Calculated properties

a-InGaZnO (In:Ga:Zn = 10:1:1), O atom (of a hydroxyl; neighbours In at 2.14 Å (which has 5 O), In at 2.20 Å (6 O); H at 0.977 Å; 0.98 Å from the defect) at interstitial H (charge +1; as a hydroxyl; nearest metals In at 2.6 Å, Ga at 2.7 Å, In at 2.7 Å, In at 3.3 Å and In at 3.4 Å), 1 eV broadening applied, energy calibrant: measured ZnO peak | r²SCAN with a full core hole (remark: not checked against measurements; a learned potential made the glass; includes a lasting rearrangement of the glass) | oxygen K-edge photoabsorption cross section at peak 1 of 3: 1.37 Mb | σ_abs at O K-edge peak 2 of 3: 1.10 Mb | O K-edge absorption cross section at the 3rd of 3 peaks: 0.34 Mb
the gas-phase protolysis SiF3NH2 + NH3 → SiF2(NH2)2 + HF | CCSD(T)//ωB97X-D3(BJ) | enthalpy change of the reaction at 298 K: 73.6 kJ/mol
CH3 adsorbed on I-precovered Mo(110) with 6.2 I atoms per nm², supercell area of 1.12 nm² | rev-vdW-DF2 | shortest C-Mo distance (adsorbate C, surface Mo): 2.24 angstrom | longest C-H bond length in the adsorbate: 1.12 angstrom
amorphous indium zinc oxide with an atomic In:Zn ratio of 2:1, nearest metal to an H on metal at an O vacancy holding one H (charge -1; with two electrons trapped on metals) | HSE06 on r²SCAN geometries (remark: such values missed their lab check; a learned potential made the glass; most sites may ionize in a larger cell; some sites aren't minima in HSE06; some sites include a lasting rearrangement of the glass; most sites are probably less stable than at charge +1) | magnitude of the ⁶⁷Zn quadrupole coupling constant C_Q, averaged over 8 sites where the metal is Zn: 19.4 MHz | min abs(C_Q) of ⁶⁷Zn over 8 sites where the atom is Zn: 9.7 MHz | largest absolute ⁶⁷Zn NQCC (C_Q) of 8 sites with Zn in that position: 31.5 MHz | standard deviation (1σ) of the magnitude of the ⁶⁷Zn quadrupolar coupling constant C_Q over 8 Zn sites: 6.8 MHz
amorphous gallium zinc oxide with an atomic Ga:Zn ratio of 1:1, Zn atom (bonded to 4 O; 3.10 Å from the defect) at interstitial H (charge +1; as a hydroxyl; nearest metals Ga at 2.4 Å, Ga at 2.5 Å, Zn at 2.8 Å, Zn at 2.8 Å and Ga at 3.0 Å) | HSE06 on r²SCAN geometries (remark: such values missed their lab check; a learned potential made the glass) | ⁶⁷Zn quadrupole coupling C_Q (eQV_zz/h): 6.0 MHz
Se atom replacing the N of an N dangling bond backed by two Si, near the Si3N4 interface on polar GaN faces, 5.4 Å deep in a-Si3N4 on Ga-face GaN (0001), interface 1 | r2SCAN (remark: one site in one model; shallow levels aren't counted; the defect moves or rebonds away from this site) | stable charge state at the VBM of GaN: 2 e | equilibrium charge state with EF at the conduction band edge of GaN: 0.00 e
zirconium boride in P6/mmm, no. 191, titanium at an interstitial site (Ti_i) | r2SCAN (remark: not checked against measurements; may not be converged with the cell's size) | Ti defect formation energy (reference: elemental bulk Ti): 10.96 eV
hydrogenated amorphous SiC with 42 atomic percent hydrogen (simulated as Si40C44H60), reaction Si-CH3 + CH3OH → Si-OCH3 + CH4 of one molecule with one Si-CH3 bond, one representative 1.89 Å Si–C bond, attacked Si bonded to 4 C, leaving C bonded to 3 H and 1 Si at 111°, 111° and 112° to the bond, molecule beside it, before reaction | r²SCAN+rVV10 (remark: the glass is a bond-switching model) | net atomic charge on the attacked Si (Bader): 2.73 e | net Bader charge on the departing C: -0.77 e | net Bader charge on the reacting molecule's O: -1.18 e | QTAIM charge of the transferred H atom: 0.60 e
germanium, divacancy (V2) (V_Ge–V_Ge), N↑ − N↓ equivalent to 2 μB at q = -2 and 1 μB at q = -3 | DD-r²SCAN (remark: the spin is unsure; a lower electronic state was found; less sure for a partly filled level) | mass-weighted atomic displacement between the relaxed -2 and -3 charge states: 2.00 amu^½ Å | largest atom displacement on changing charge state, -2/-3: 0.08 angstrom
amorphous indium gallium oxide with an atomic In:Ga ratio of 2:1, In atom (bonded to 5 O; 2.78 Å from the defect) at interstitial H (charge -1; as H on metal; nearest metals Ga at 1.7 Å, In at 2.2 Å, In at 2.8 Å, Ga at 2.9 Å and Ga at 3.1 Å) | LAK on r²SCAN geometries (remark: such values missed their lab check, which had only other elements; a learned potential made the glass; the structure isn't a minimum in HSE06; usually not the lowest form at this charge; the sign means little, as η is near 1) | quadrupole coupling constant C_Q of ¹¹⁵In: 230 MHz
oxidation of the Ga–Sb bond in the GaSb cluster model Ga(OH)2(H2O)-SbH2 by Br2 in aqueous solution, stepwise oxidation mechanism, 3 additional explicit waters, etchant concentration 1 mol/L | ωB97M-V/C-PCM//B3LYP-D4 (remark: this method missed its lab check; no saddle was found, so a constrained structure stands in for it; includes the metal's uptake of water; the metal may hold too few waters) | ΔG‡(TS2) with respect to the separated reactants for Sb–Br bond formation at 25 °C: -149.9 kJ/mol
4H-SiC in P63mc, Pd on Si's site, 4H polytype, charge +1, spin 1/2, on the hexagonal site of Si, about C3v symmetry, nucleus: C with 4 Si at 1.88 to 1.89 Å, 2.95 Å from the atom with the most spin, mean of 3 alike | r²SCAN on HSE06 geometries (remark: in a test radical the isotropic part was over 25% off the all-electron value) | ¹³C isotropic hyperfine parameter a_iso: 11.3 MHz | ¹³C anisotropic hyperfine parameter b (A∥ = a + 2b): 2.74 MHz